Calculated properties

PET-OMat-S (machine-learned potential) run on RuIr2NiAl4 in R-3m finished: second-order elastic constant C44 = 72.44 GPa
MEAM (force field) run on Co2 Fe1 Mn1 in P4mm, No. 99 finished: second-order elastic constant C44 = 80.79 GPa, isotropic Poisson ratio (VRH) = 0.344, aggregate compressional wave velocity VP = 5.657 km/s, isotropic aggregate VS = 2.756 km/s, elastic Debye temperature θD = 408.3 K
DFT-PBE run on Ge2 N4 Sn1 in R3m, No. 160 finished: second-order elastic constant C44 = 108.0 GPa, ω_max(Γ) of the simulation cell = 812.8 1/cm
PET-MAD-S 1.6 (machine-learned potential) run on Cu1 S2 Zn1 in P3m1, No. 156 finished: second-order elastic constant C44 = 20.68 GPa
PET-OMat-S (machine-learned potential) run on Ca1 In2 Si2 in P4mm, No. 99 finished: second-order elastic constant C44 = 22.75 GPa, isotropic Poisson ratio (VRH) = 0.275
PET-MAD-S 1.6 (machine-learned potential) run on Ca2 Cl1 F3 in R3m, No. 160 finished: second-order elastic constant C44 = 24.03 GPa
MACE-MPA-0 (machine-learned potential) run on Mn1 Te2 Zn1 in P-3m1, No. 164 finished: second-order elastic constant C44 = 8.26 GPa
SevenNet-0 (machine-learned potential) run on C3 Ge2 Si4 Sn1 in R3m, No. 160 finished: second-order elastic constant C44 = 38.32 GPa
PET-MAD-S 1.6 (machine-learned potential) run on LiCuClBr in P3m1 finished: second-order elastic constant C44 = 7.67 GPa, isotropic Poisson ratio (VRH) = 0.381, aggregate compressional wave velocity VP = 3.756 km/s, isotropic aggregate VS = 1.649 km/s, elastic Debye temperature θD = 199.7 K
PET-OMat-S (machine-learned potential) run on Re2 Ti1 in P63/mmc, No. 194 finished: second-order elastic constant C44 = 32.57 GPa, ω_max(Γ) of the simulation cell = 274.9 1/cm, isotropic Poisson ratio (VRH) = 0.407, aggregate compressional wave velocity VP = 4.806 km/s, isotropic aggregate VS = 1.903 km/s, elastic Debye temperature θD = 252.7 K
MACE-MPA-0 (machine-learned potential) run on Co2 Fe2 Mn2 Pd1 Pt1 in R3m, No. 160 finished: second-order elastic constant C44 = 51.08 GPa, ω_max(Γ) of the simulation cell = 217.8 1/cm
PET-OMat-S (machine-learned potential) run on Cr1 Fe1 Te2 in P3m1, No. 156 finished: second-order elastic constant C44 = 30.73 GPa
MACE-MPA-0 (machine-learned potential) run on Sn2Si6C7Ge in P3m1 finished: second-order elastic constant C44 = 70.46 GPa, isotropic Poisson ratio (VRH) = 0.269, HV (empirical estimate) = 12.28 GPa
PET-OMat-S (machine-learned potential) run on Al5 Cu2 Ni3 in P4/mmm, No. 123 finished: second-order elastic constant C44 = 104.1 GPa, isotropic Poisson ratio (VRH) = 0.313, aggregate compressional wave velocity VP = 6.147 km/s, isotropic aggregate VS = 3.206 km/s, elastic Debye temperature θD = 460.6 K
DFT (LDA) run on CaMoO4 in I41/a finished: second-order elastic constant C44 = 36.03 GPa, isotropic Poisson ratio (VRH) = 0.323, aggregate compressional wave velocity VP = 5.660 km/s, isotropic aggregate VS = 2.896 km/s, elastic Debye temperature θD = 420.1 K [lab value: C44 = 36.9 GPa (tetragonal 4/m, single crystal), Poisson's ratio = 0.291 (293 K, Hill average from single-crystal elastic constants), longitudinal speed of sound = 5.601 km/s (tetragonal, single crystal, 298 K, Hill average of single-crystal constants, adiabatic, ultrasonic pulse), transverse speed of sound = 3.06 km/s (293 K, Hill average from single-crystal elastic constants), Debye temperature = 432.8 K (298 K, from elastic constants, Hill average from single-crystal elastic constants, ultrasonic pulse)]
EAM (force field) run on Al5 Ni2 in R-3m, No. 166 finished: second-order elastic constant C44 = 51.78 GPa, isotropic Poisson ratio (VRH) = 0.314, aggregate compressional wave velocity VP = 6.494 km/s, isotropic aggregate VS = 3.380 km/s, elastic Debye temperature θD = 469.0 K